Crystal & Case & Theory & Remark & Gibbs energy of the third transition state relative to the separated reactants (P-O forms, Ga-P breaks, O-O breaks and H transfer, 25 °C) [kJ/mol] \\
\hline
the aqueous oxidation of the Ga-P bond of Ga(OH)2(H2O)-PH2 (a cluster model of GaP) by H2O2 & 1 further explicit water, etchant at 1 mol/L, multistep oxidation & ωB97M-V/C-PCM//B3LYP-D4 & this method missed its lab check; probably too high, as this functional overestimates saddles with a long O-O bond; includes the metal's uptake of water; the metal may hold too few waters & 87.8 \\